Computed values

| Compound | System | Functional | Remark | Result |
|---|---|---|---|---|
| amorphous Si3N4 with 4.3 NH2 and 4.3 NH per nm² | HfCl4 adsorbed on a full inhibitor layer of acetic acid (bound by AcOH + NH2* → C2H3O2* + NH3; 4.3 per nm²), 1.16 nm² cell | transition-state theory on rev-vdW-DF2//r2SCAN+rVV10 | not checked against measurements; one patch of a glass that a learned potential made; the slab has a lower form; with estimated vibrations | Arrhenius E_des for intact molecular desorption at 250 °C 1.54 eV; 150 °C rate constant for desorption as the intact molecule, as log10(k/s⁻¹) -0.3; 250 °C rate constant for desorption as the intact molecule, as log10(k/s⁻¹) 3.2; 350 °C rate constant for desorption as the intact molecule, as log10(k/s⁻¹) 5.5 |
| a-SiO2 (4.1 OH/nm²) | tricarbonyl(trimethylenemethane)ruthenium adsorbed on a full inhibitor layer of pivalic acid (bound by tBuCOOH + OH* → C5H9O2* + H2O; 2.8 per nm²), less one molecule per cell,, 1.45 nm² surface unit cell | transition-state theory on ωB97M-V//r2SCAN+rVV10 | not checked against measurements; one patch of a glass that a learned potential made; the slab has a lower form; with estimated vibrations | Arrhenius E_des for intact molecular desorption at 250 °C 0.64 eV; 150 °C rate constant for desorption as the intact molecule, as log10(k/s⁻¹) 9.9; 250 °C rate constant for desorption as the intact molecule, as log10(k/s⁻¹) 11.3; 350 °C rate constant for desorption as the intact molecule, as log10(k/s⁻¹) 12.3 |
| pristine Ru(0001) | HfCl4 adsorbed on a full inhibitor layer of bis(dimethylamino)dimethylsilane (bound by SiMe2(NMe2)2 → SiC6H17N2* + ½ H2; 1.9 per nm²), 1.57 nm² surface unit cell | transition-state theory on r2SCAN+rVV10 | not checked against measurements; with estimated vibrations | Arrhenius E_des for intact molecular desorption at 250 °C 0.79 eV; log10 of the attempt frequency for molecular desorption in s⁻¹ at 250 °C 17.6; 150 °C rate constant for desorption as the intact molecule, as log10(k/s⁻¹) 8.1; 250 °C rate constant for desorption as the intact molecule, as log10(k/s⁻¹) 9.9; 350 °C rate constant for desorption as the intact molecule, as log10(k/s⁻¹) 11.2 |
| pristine W(110) | AlCl3 adsorbed on a full inhibitor layer of aniline (bound by aniline → C6H6N* + ½ H2; 2.0 per nm²), less one molecule per cell,, 1.48 nm² surface unit cell | transition-state theory on rev-vdW-DF2//r2SCAN+rVV10 | not checked against measurements; with estimated vibrations | Arrhenius E_des for intact molecular desorption at 250 °C 2.71 eV; 150 °C rate constant for desorption as the intact molecule, as log10(k/s⁻¹) -15.6; 250 °C rate constant for desorption as the intact molecule, as log10(k/s⁻¹) -9.4; 350 °C rate constant for desorption as the intact molecule, as log10(k/s⁻¹) -5.2 |
| a-Al2O3 (7.2 OH/nm²) | dicarbonyl(methylcyclopentadienyl)(nitrosyl)molybdenum adsorbed on a full inhibitor layer of bis(dimethylamino)dimethylsilane (bound by SiMe2(NMe2)2 + H* → SiC4H12N* + C2H7N; 1.8 per nm²), less one molecule per cell,, 1.11 nm² surface unit cell | transition-state theory on optB88-vdW//r2SCAN+rVV10 | not checked against measurements; one patch of a glass that a learned potential made; the slab has a lower form; with estimated vibrations | Arrhenius E_des for intact molecular desorption at 250 °C 1.16 eV; 150 °C rate constant for desorption as the intact molecule, as log10(k/s⁻¹) 5.3; 250 °C rate constant for desorption as the intact molecule, as log10(k/s⁻¹) 8.0; 350 °C rate constant for desorption as the intact molecule, as log10(k/s⁻¹) 9.8 |
| pristine Mo(110) | MoCl5 adsorbed on a full inhibitor layer of pyrrole (bound by pyrrole → C4H4N* + ½ H2; 4.6 per nm²), less one molecule per cell,, 1.54 nm² surface unit cell | transition-state theory on r2SCAN+rVV10 | not checked against measurements; the inhibitors move aside, over an unknown barrier; with estimated vibrations | Arrhenius E_des for intact molecular desorption at 400 °C 3.54 eV; log10 of the attempt frequency for molecular desorption in s⁻¹ at 400 °C 18.1; 250 °C rate constant for desorption as the intact molecule, as log10(k/s⁻¹) -16.0; 400 °C rate constant for desorption as the intact molecule, as log10(k/s⁻¹) -8.4; 550 °C rate constant for desorption as the intact molecule, as log10(k/s⁻¹) -3.6 |
| bare amorphous HfO2 | RuO4 adsorbed, 1.19 nm² cell | transition-state theory on r2SCAN+rVV10 | one patch of a glass that a learned potential made | Arrhenius E_des for intact molecular desorption at 250 °C 1.40 eV; log10 of the attempt frequency for molecular desorption in s⁻¹ at 250 °C 17.1; 150 °C rate constant for desorption as the intact molecule, as log10(k/s⁻¹) 0.3; 250 °C rate constant for desorption as the intact molecule, as log10(k/s⁻¹) 3.6; 350 °C rate constant for desorption as the intact molecule, as log10(k/s⁻¹) 5.7; 450 °C rate constant for desorption as the intact molecule, as log10(k/s⁻¹) 7.3 |
| clean TiN (100) facet | RuO4 adsorbed on a full inhibitor layer of trichloro(propyl)silane (bound by Si(nPr)Cl3 → SiC3H7Cl2* + Cl*; 1.7 per nm²), 1.78 nm² surface unit cell | transition-state theory on rev-vdW-DF2//r2SCAN+rVV10 | not checked against measurements; its electronic state is in doubt; with estimated vibrations | Arrhenius E_des for intact molecular desorption at 250 °C 5.06 eV; 150 °C rate constant for desorption as the intact molecule, as log10(k/s⁻¹) -42.5; 250 °C rate constant for desorption as the intact molecule, as log10(k/s⁻¹) -30.9; 350 °C rate constant for desorption as the intact molecule, as log10(k/s⁻¹) -23.1 |